gas-phase reaction W(NMe2)6 + H2O → W(NMe2)5(OH) + HNMe2 by transition-state theory on ωB97M(2)//PBE0-D3(BJ) (remark: not checked against measurements; the barrier from the reactants' complex may be much higher) => log10 of the rate per molecule in s⁻¹ at a co-reactant partial pressure of 100 Pa and 200 °C -19.7, log10 of the rate per molecule in s⁻¹ at a co-reactant partial pressure of 100 Pa and 300 °C -15.9, log10 of the rate per molecule in s⁻¹ at a co-reactant partial pressure of 100 Pa and 400 °C -13.2
SrTiO3 (perovskite, 4 f.u.) with 1 Sc-for-Ti and 1 Nb-for-Ti substitutions, lowest arrangement found, stress-free, space group P1, pseudocubic axes a ≤ b ≤ c, single domain at 0 K and fixed strain by r²SCAN+rVV10 with PBEsol's Born charges and ε∞ (remark: this method missed its lab check; functionals disagree on how polar it is; the cell is polar, so this may be a frozen ferroelectric's response; omits the quantum motion that keeps real SrTiO3 non-polar) => c-axis relative permittivity between −1 and +1 MV/cm 115, polarization change ΔP from 0 to 1 MV/cm along the stiffer of the ±c directions 9.35 μC/cm2, electrostatic energy density stored under a c-axis field of 1 MV/cm in the stiffer sense 3.91 J/cm³, ΔPc at 1 MV/cm (E ∥ c, softer sense) 10.79 μC/cm2, stored energy density at 1 MV/cm along c (softer field polarity) 4.37 J/cm³
Si3Ge:Bi (P-4m2, [Bi] = 7.5×10²⁰ cm⁻³, 2.08% of Si sites), ordered alloy, periodic array of neutral dopants, site beside 2 Si and 2 Ge, at the undoped r2SCAN lattice, site symmetry mm2, no spin-orbit coupling by LAK on r²SCAN geometries (remark: the same calculation in HSE06 missed its lab check; another form is close in energy, and other methods may prefer it) => m*e,opt of the undoped host in the RBA at matched carrier density 0.456 m₀, unscreened Drude plasma frequency of the pure host with equivalent rigid-band electron doping 1.51 eV
a-InGaZnO (In:Ga:Zn = 10:1:1), O atom (bonded to 3 In; 2.87 Å from the defect) at interstitial H (charge +1; as a hydroxyl; nearest metals In at 2.7 Å, In at 2.7 Å, In at 2.8 Å, In at 2.8 Å and In at 2.9 Å) by r2SCAN (remark: not checked against measurements; a learned potential made the glass; without the cell's charged background, about 0.2 eV higher per unit of positive charge; with the core hole its sign may differ) => initial-state O 1s binding energy relative to the average for oxygen in the defect-free film 0.21 eV, initial-state oxygen 1s core-electron binding energy minus that of the same atom without the defect 0.13 eV
NbF5 adsorbed on hydroxylated α-cristobalite SiO2(101) with 4.9 single Si–OH groups per nm², coverage 0.61 per nm², intact by r²SCAN+rVV10 => Bader charge on the adsorbate (net, positive for electron loss) -0.08 e, vacuum level shift upon adsorption 0.23 eV
aqueous speciation reaction [WOF(OH)2(H2O)2] + HF = [WOF2(OH)(H2O)2] + H2O by LC-ωPBE-D3(BJ)/SMD//B3LYP-D4 with no outer waters (remark: not checked against measurements, and ωB97M-V/SMD's mean absolute error on binding constants is 8.1 log units) => log10 equilibrium constant (25 °C) 6.0
aqueous cleavage of the Sb-O bond of Sb(OH)2-OSb(OH)2 (a cluster model of the native oxide of a III-V compound of Sb) by water, 3 further explicit waters, in pure water, associative path by PBE0-D3(BJ)/SMD//B3LYP-D4 (remark: this method missed its lab check; the change with temperature is unreliable) => log10 of the reaction rate per bond in 1/s from the Eyring equation for pure water at 80 °C 2.0, log10 of the reaction rate per bond in 1/s from the Eyring equation for pure water at 160 °C 2.2
wolfram in Im-3m, No. 229, (210) facet, unreconstructed, vicinal to (110) by RPBE on rescaled PBEsol geometries (remark: not checked against measurements) => surface energy σ 3.6 J/m²; vs measured: W (Im-3m): mean surface energy = 2.8 J/m² (solid-vapor surface)
otherwise adsorbate-free Si(001)(2×1), band of the bend of GeH bonded to Ge and two Si (2 modes per cell) at the reacting site before the step Cl* + H* → HCl(g) (at the two atoms of one dimer (Ge-Cl and Ge-H)), 2.4 nm² cell by r²SCAN+rVV10 (remark: not checked against measurements; this method's intensities are noisy on Si and Ge, and weak ones by twofold or more) => out-of-plane IR intensity per cell 0.0 km/mol
low-density amorphous InGaZnO4 (5.24 g/cm³), Zn atom (bonded to 4 O; 3.10 Å from the defect) at interstitial H (charge -1; as a hydroxyl; nearest metals Zn at 2.5 Å, In at 2.7 Å, In at 2.7 Å, Zn at 3.1 Å and In at 3.3 Å) by HSE06 on r²SCAN geometries (remark: such values missed their lab check; a learned potential made the glass; it may ionize in a larger cell; metals trap two of the electrons, and in HSE06 such forms are almost never as stable as charge +1; includes a lasting rearrangement of the glass) => ⁶⁷Zn NMR quadrupolar coupling parameter C_Q 22.6 MHz
Ga in place of one Mo atom 1.1 Å below the Si-terminated tetragonal MoSi2(112) surface, Ga relaxes off the site by r²SCAN+rVV10 on rescaled rev-vdW-DF2 geometries (remark: the same calculation in rev-vdW-DF2 missed its lab check on pure metals) => substitutional incorporation energy (Ga source: gaseous GaH3 minus 3/2 H2, Mo sink: crystalline Mo) 1.49 eV, ΔE_seg (this site minus the equivalent site at 5.0 Å depth) -1.05 eV
the gas-phase dissociative electron attachment e⁻ + In(iPr-fmd)2 → In(iPr-fmd) + iPr-fmd⁻, iPr-fmd: N,N'-diisopropylformamidinato by B2GP-PLYP-D3(BJ)//ωB97X-D3(BJ) (remark: not checked against measurements) => 0 K thermochemical threshold energy -0.43 eV
elemental tantalum in P42/mnm, No. 136, Cu interstitial (Cu(i)) by RPBE on r²SCAN geometries (remark: not checked against measurements) => dissolution energy of Cu, referenced to bulk Cu 2.46 eV
a shorted capacitor of polar (Pca21) HfO2 (001) between N-ended ZrN(111) electrodes, 8 cation planes thick, rock-salt ZrN strained to fit the film, abrupt single-domain model, polarization counted from cubic fluorite, at the interface that the polarization points toward by r²SCAN+rVV10 (remark: not checked against measurements; the electrode is strained by up to 6.9%; an electrode reconstructed) => interfacial O–Zr contact density (O in the film, Zr in the electrode) 3.8 per nm², shortest O(film)–Zr(electrode) distance 2.19 Å, average O(film)–Zr(electrode) contact distance 2.19 Å, interfacial Hf–N contact density (Hf in the film, N in the electrode) 19.1 per nm², shortest Hf(film)–N(electrode) distance 2.31 Å, average Hf(film)–N(electrode) contact distance 2.61 Å
clean (100) surface of TiN, reaction [C4H3S]* + Ru(tmm)(CO)3 → [C4H3S]Ru(tmm)(CO)2* + CO (Ru(tmm)(CO)3 = tricarbonyl(trimethylenemethane)ruthenium) at a full inhibitor layer of thiophene (bound by thiophene → C4H3S* + ½ H2; 3.9 per nm²), 1.78 nm² cell, gas at 10 Pa by transition-state theory on rev-vdW-DF2//r²SCAN+rVV10 (remark: not checked against measurements; with estimated vibrations) => activation energy of the reaction from the adsorbed state, from the local Arrhenius slope at 250 °C 1.85 eV, log10 of the rate constant from the adsorbed state in s⁻¹ at 250 °C -4.7, log10(k_rev/s⁻¹) at 250 °C 9.2, log10 of the reaction probability at 250 °C -18.4
Mo(110) slab with a p(2×1) array of O adatoms in threefold-coordinated hollows (½ monolayer), C atom (in C2H5O; bonded to 3 H and C) of reacted Si(OEt)4 (split into C6H15O3Si (on Mo and O) and C2H5O (on Mo)), coverage 0.89 per nm² by r²SCAN ΔSCF on r²SCAN+rVV10 geometries (remark: its lab check passed, but had no case like this; other products may be lower) => C 1s core-electron binding energy (CEBE) from EF on a scale anchored to one measured line 284.93 eV
β-Si3N4(0001) with 6.0 NH2 and 6.0 NH per nm², band of the symmetric N-H stretch of weakly hydrogen-bonded NH2 bonded to Si (4 modes per cell) at the reacting site before the step N-MoF5* + NH3 → N-MoF4(NH2)* + HF (earlier: MoF6 binds at N-H and loses F as HF; one surface proton had also moved), 1.5 nm² cell by rev-vdW-DF2 (remark: not checked against measurements) => out-of-plane IR intensity per cell 25 km/mol
Al2 Au2 Sr1 in P4/nmm, No. 129, r2SCAN structure by HSE06 + Boltzmann transport with a constant relaxation time (remark: the same calculation in r2SCAN missed its lab check on Hall coefficients for a constant mean free path; the mean Hall coefficient's sign depends on the scattering that is assumed; so anisotropic that a polycrystal's value can lie far from the mean) => ordinary Hall coefficient for B ∥ a and ωcτ ≪ 1 at 295 K (RH < 0 for electrons) -1.70 ×10⁻¹⁰ m³/C, ordinary Hall resistivity per unit field ρH/B at 295 K for weak B along c (negative for electron-like conduction) -0.183 ×10⁻¹⁰ m³/C, direction-averaged ordinary low-field Hall coefficient RH at 295 K (negative for electrons) -1.19 ×10⁻¹⁰ m³/C
a free-standing (100) film of 7 cation layers cut from polar orthorhombic (Pmn21) HfO2, indexed on a 3.4 × 5.1 × 3.8 Å cell, bare by one-shot HSE06 on r²SCAN+rVV10 orbitals and geometries (remark: not checked against measurements) => total energy of the corresponding bulk phase relative to the bulk m-phase (P21/c) 136.2 meV per cation
gas-phase reaction SiMe2(OMe)2 + NH3 → SiMe2(NH2)(OMe) + MeOH by transition-state theory on CCSD(T)//PBE0-D3(BJ) (remark: not checked against measurements; the barrier from the reactants' complex may be much higher) => log10 of the rate per molecule in s⁻¹ at a co-reactant partial pressure of 100 Pa and 200 °C -13.2, log10 of the rate per molecule in s⁻¹ at a co-reactant partial pressure of 100 Pa and 300 °C -10.5, log10 of the rate per molecule in s⁻¹ at a co-reactant partial pressure of 100 Pa and 400 °C -8.5
perovskite BaTiO3:Zr (6 Zr_Ti per 8 f.u.), one quasi-random cell, stress-free, space group Cmc21 by PBEsol (remark: not checked against measurements) => lowest zone-centre optical mode frequency (40-atom cell, LO–TO splitting neglected) 43 cm⁻¹, highest Γ-point optical phonon frequency (40-atom cell, without LO-TO splitting) 806 cm⁻¹
decomposition of adsorbed COOH to adsorbed CO and adsorbed OH on Co/Si-terminated CoSi(100) by r²SCAN+rVV10//rev-vdW-DF2 (remark: not checked against measurements; the energy of spin polarization is rev-vdW-DF2's; the slab's lower magnetic state isn't used) => energy of reaction with all species adsorbed separately -1.24 eV
octafluorocyclobutane adsorbed on bare bixbyite In2O3(111), coverage 0.56 per nm², intact by rev-vdW-DF2//r²SCAN+rVV10 (remark: not checked against measurements) => E_ads (negative for stable adsorption) -0.37 eV
adsorbed Cu monomer on compressively strained Ru(0001) (3%, biaxial) by transition-state theory on PBEsol with r²SCAN+rVV10's prefactor (remark: not checked against measurements; only a scale, as the barrier is under 3 kT) => Γ_hop per path in the easiest direction at 250 °C 1.7e+11 s⁻¹, Γ_hop per path in the easiest direction at 400 °C 2.9e+11 s⁻¹
gaseous MoCl2(NMe2)⁻, quintet, anion of: dichloro(dimethylamido)molybdenum by B2GP-PLYP-D3(BJ)//ωB97X-D3(BJ) => relative electronic energy of the triplet (quintet = 0) 0.26 eV
gas-phase reaction Sc(iBu)3 → ScH(iBu)2 + Me2C=CH2 by ωB97M(2)//PBE0-D3(BJ) (remark: not checked against measurements; the saddle lies below the separated products) => enthalpy of activation at 298 K (one step) 68.9 kJ/mol
a-InGaZnO (In:Ga:Zn = 1:1:4), O atom (of a hydroxyl; neighbours Zn at 2.01 Å (which has 5 O), Zn at 2.05 Å (4 O), Zn at 2.12 Å (5 O); H at 0.976 Å; 0.98 Å from the defect) at an O vacancy holding two H (charge +2; as one H on metal and a hydroxyl; the missing O was bonded to 4 Zn; nearest metals Zn at 2.0 Å, Zn at 2.3 Å, Zn at 2.3 Å, Zn at 2.3 Å and Zn at 3.5 Å) by r2SCAN (remark: such values missed their lab check; a learned potential made the glass) => ¹⁷O quadrupole coupling C_Q (eQV_zz/h) -5.85 MHz, η (EFG) 0.40
N on O's site in amorphous Ga-Zn oxide (Ga:Zn = 1:1), at an O site originally bonded to Ga at 1.79 Å, Zn at 1.90 Å, Zn at 1.95 Å by HISS (remark: a learned potential made the glass; not checked against measurements, and a related check on crystals missed; a single hole may be bound too weakly; one site in one model; includes a lasting rearrangement of the glass) => correlation energy U 0.63 eV
pristine (111) facet of Au, ordered monolayer of the thiol C12H10S (R-SH → RS* + ½ H2, R = biphenyl-4-yl), 3.43 molecules per nm², 1 per cell by rev-vdW-DF2 (remark: this kind of calculation missed its lab check; without the metal adatoms that real thiolates bind; such changes were mostly too negative; without the herringbone reconstruction) => work function change upon coating -1.20 eV
a-Al2O3 (7.2 OH/nm²), reaction [C2H3O2]* + Ru(tmm)(CO)3 → [C2H3O2]Ru(tmm)(CO)2* + CO (Ru(tmm)(CO)3 = tricarbonyl(trimethylenemethane)ruthenium) at a full inhibitor layer of acetic acid (bound by AcOH + OH* → C2H3O2* + H2O; 5.4 per nm²), 1.11 nm² cell, gas at 10 Pa by transition-state theory on rev-vdW-DF2//r²SCAN+rVV10 (remark: not checked against measurements; an unconfirmed saddle; one patch of a glass that a learned potential made; the reference layer relaxed to a lower form; the slab has a lower form; with estimated vibrations) => lg(r_net / s⁻¹) per site, competing pathways excluded, T = 150 °C -17.6, lg(r_net / s⁻¹) per site, competing pathways excluded, T = 250 °C -14.6, lg(r_net / s⁻¹) per site, competing pathways excluded, T = 350 °C -12.5
AlHCp adsorbed on Al/Rh-terminated RhAl(110) by rev-vdW-DF2 (remark: this method missed its lab check; some starts fell apart, so it may be short-lived) => E_f [reference phases: Al(s), CH4(g), H2(g)] 3.75 eV
the 180° domain wall on (11-20) in wurtzite Zn0.833Cd0.167O, the armchair inversion boundary, one random arrangement of 240 sites by r²SCAN on r²SCAN+rVV10 geometries (remark: not checked against measurements) => wall energy 177 mJ/m², mean Eb for domain wall motion by one step, wall kept flat 132 mJ/m²